First-principles data

We ran GW (G0W0 from HSE06) on rhodium bromide in C2/m and found that its calculated smallest direct gap is 3.196 eV.

We ran DD-RSH-CAM on WSnBaO6 in P312 (keeping the BaPtWO6 lattice) and found that its calculated smallest direct gap is 5.693 eV.

When La2Ba2S3OCl2 in Pm is calculated with HSE06 hybrid DFT, the calculated smallest direct gap is 3.369 eV.

When MgYScHfO6 in R3 (-2.4% biaxial strain in the (0001) plane) is calculated with DD-r2SCANH, the calculated smallest direct gap is 7.628 eV.